Calculated properties

- GeTaTi2 (P4/mmm), (110) slab, slab thickness = 4.7 Å: r2SCAN+SOC WF 4.56 eV
- zirconium monosulfide (P4/nmm), Pb-on-Zr substitution (Pb_Zr), 1 in every 16 substituted: r2SCAN+SOC energy of substitution 3.48 eV
- CuNiZnZr (F-43m), neutral Cu vacancy defect (Vac_Cu), supercell size: 32 atoms, reference: pure elements: MACE-MPA-0 (machine-learned potential) defect formation enthalpy ΔH_f 0.11 eV
- ordered Mg0.4Cd0.4Zn0.2S (Imm2), As-on-S substitution (As_S) (site 5 of 5), 1 in every 15 substituted: r2SCAN+rVV10 (remark: doubtful: it includes the strain energy of another functional's geometry) energy of substitution 3.20 eV
- As4AuBa2Cu3 (P-4m2), neutral As vacancy defect (Vac_As) (site 2 of 3), 40-atom supercell: HSE DOS within ~0.4 eV of E_F 0.301 states/eV per atom
- aluminum tantalate (P2_1): r²SCAN E_form -3.14 eV per atom
- Au13Cu3 (Amm2), Pt-on-Au substitution (Pt_Au) (site 4 of 7), 1 in every 26 substituted: r2SCAN-L (remark: doubtful: it includes the strain energy of another functional's geometry) energy of substitution 0.01 eV
- Fe3VZr2 (R-3m), Cu-on-Fe substitution (Cu_Fe), 1 in every 12 substituted: GGA-PBEsol lattice parameter a 5.050 Å, cell length c 11.40 Å, doped-site bond distance d_avg, averaged over the 12 nearest neighbours 2.695 Å, relative change in mean atomic volume 0.227 %
- Ca2CuGa4Ni3 (P-4m2): r²SCAN DOS within ~0.4 eV of E_F 0.532 states/eV per atom
- BaSi2 (P6/mmm): r²SCAN DOS within ~0.4 eV of E_F 0.526 states/eV per atom
- Te4Ti2Zr (C2/m): PBEsol+DMFT largest lasting magnetic moment of any d shell in the paramagnetic regime 0.444 μB, largest instantaneous d-electron local moment 1.701 μB, m*/m_band 1.346
- Ca3SbBr3 (Pm-3m), Sn substituting for Sb, 1 in 4: SCAN0 (remark: doubtful) net magnetic moment of the simulation cell (spin only) 0.250 μB, maximum local spin moment 0.083 μB